## AlN (wurtzite), Zn content 8.33% and Zr content 8.33% of cation sites, (0001) film at -1% biaxial strain, one quasi-random Al40Zn4Zr4N48 cell, lowest unconstrained path found for polarization reversal in 48 formula units
r2SCAN+rVV10 results
volume per cation site (at the transition state): 21.79 Å³
c/a ratio (at the transition state): 1.636
computed band gap (at the transition state): 2.66 eV

## wurtzite AlN co-doped with 12.5% Mg and 12.5% Hf on the cation sublattice, with the dopants filling adjacent basal planes one after another, stress-free, Al36Mg6Hf6N48 cell, uniform polarization reversal through the layered hexagonal structure
r2SCAN+rVV10 results
volume per cation site (at the transition state): 21.36 Å³
c/a ratio (at the transition state): 1.291
computed band gap (at the transition state): 3.20 eV

## GaN with dual cation substitution by Zn (16.7%) and Si (16.7%) in the layered-hexagonal (h-BN-type) phase, layers held planar, clamped to the wurtzite phase's (0001) plane at -2% biaxial strain, one quasi-random Ga32Zn8Si8N48 cell
r2SCAN+rVV10 results
volume per cation site: 22.11 Å³
c/a ratio: 1.738
mean in-plane stress (positive if tensile): -22.7 GPa

## wurtzite GaN with In on 16.7% of the cation sites, (0001) film at -2% biaxial strain, one quasi-random Ga40In8N48 cell, lowest unconstrained path found for polarization reversal in 48 formula units
r2SCAN+rVV10 results
volume per cation site (at the transition state): 23.68 Å³
c/a ratio (at the transition state): 1.714
computed band gap (at the transition state): 1.84 eV

## tin-doped Hf0.5Zr0.5O2 in the polar Pca2_1 phase, Sn on 6.25% of cation sites, (111) film at 0% biaxial strain, one quasi-random Hf15Zr15Sn2O64 cell, uniform polarization reversal with the polar and spacer layers swapping roles
r2SCAN+rVV10 results
remark: another path to the same state is lower
volume per cation site (at the transition state): 35.07 Å³
computed band gap (at the transition state): 4.68 eV

## B3-type Zn0.67Mg0.33O:Si with cation-site occupancies of 2.08% Si and 2.08% compensating vacancies, stress-free, one quasi-random Zn30Mg16SiO48 cell
r2SCAN+rVV10 results
volume per cation site: 23.35 Å³

## Hf0.5Zr0.5O2 (polar orthorhombic Pca2₁) doped with Mg on 6.25% of the cation sublattice and charge-balanced by vacancies on 3.12% of O sites, (001) film at 0% biaxial strain, one quasi-random Hf15Zr15Mg2O62 cell, uniform polarization reversal with oxygen crossing the cation planes, through Pbcm
r2SCAN+rVV10 results
volume per cation site (at the transition state): 32.88 Å³
computed band gap (at the transition state): 3.84 eV

## wz-Al0.67Sc0.33N containing substitutional C and O at anion-site fractions of 2.08% and 2.08%, respectively, stress-free, one quasi-random Al32Sc16CN46O cell, uniform polarization reversal through the layered hexagonal structure
r2SCAN+rVV10 results
volume per cation site (at the transition state): 21.98 Å³
c/a ratio (at the transition state): 1.283
computed band gap (at the transition state): 1.64 eV

## wurtzite AlN alloyed with Y at 33.3% of the cation sites, (0001) film at 0% biaxial strain, one quasi-random Al32Y16N48 cell, lowest unconstrained path found for polarization reversal in 48 formula units
r2SCAN+rVV10 results
volume per cation site (at the transition state): 25.46 Å³
c/a ratio (at the transition state): 1.570
computed band gap (at the transition state): 3.11 eV

## AlN with dual cation substitution by Mg (16.7%) and Ti (16.7%) in the layered-hexagonal (h-BN-type) phase, layers held planar, clamped to the wurtzite phase's (0001) plane at +2% biaxial strain, one quasi-random Al32Mg8Ti8N48 cell
r2SCAN+rVV10 results
volume per cation site: 19.74 Å³
c/a ratio: 1.329
mean in-plane stress (positive if tensile): -16.9 GPa

## AlN (wurtzite), Mg content 37.5% and W content 12.5% of cation sites, stress-free, one quasi-random Al24Mg18W6N48 cell, lowest unconstrained path found for polarization reversal in 48 formula units
r2SCAN+rVV10 results
volume per cation site (at the transition state): 22.52 Å³
c/a ratio (at the transition state): 1.393

## zb-GaN:Mg,Mo with Mg on 6.25% and Mo on 2.08% of cation sites, stress-free, one quasi-random Ga44Mg3MoN48 cell
r2SCAN+rVV10 results
volume per cation site: 22.90 Å³